DFT results

Within PBEsol, MnFeCo2 (#44) (ε_biax = +2.4% in the (001) plane) is found to have a maximum distance from Fe to its first-shell neighbors of 2.862 angstrom and a strain perpendicular to the (001) plane of -1.464 %. Within PBEsol, Fe5Pt2Ni3 (P2/m) (at 4 GPa) is found to have a maximum distance from Fe to its first-shell neighbors of 2.674 angstrom and a volumetric strain of -1.730 %. FePtNi2 (#25) ([100] axis strained uniaxially by +1.5%) was studied in PBEsol, where its maximum distance from Fe to its first-shell neighbors equals 2.654 angstrom and its mean strain normal to the load axis equals -0.528 %. NiFe (Cm) (-1% biaxial strain in the (001) plane) was studied in PBE, where its maximum distance from Fe to its first-shell neighbors equals 2.565 angstrom and its strain perpendicular to the (001) plane equals 1.121 %.